Within GGA-PBEsol, substitutional Ca on the Ba site in Sn$_{3}$Au$_{4}$Ba$_{2}$Sb (C222, no. 21) (1 in every 6 substituted) is found to have a substitutional energy of 0.7 eV.
Zn substituting for Pd (8-fold site) in BaPd5 (P6/mmm) (1 in 30) was studied in r²SCAN, where its substitutional energy equals -1.0 eV.
Substitutional Al on the Cd site in Sn$_{2}$Cd$_{2}$AsSb$_{3}$ (C2, no. 5) (1 in every 8 substituted) was studied in PET-OMat-S (machine-learned potential), where its substitutional energy equals -0.1 eV.
Within r²SCAN, substitutional Hf on the Nb site (12-fold site) in Nb$_{5}$Se$_{4}$ (I4/m, no. 87) (1 in every 15 substituted) is found to have a substitutional energy of -0.1 eV.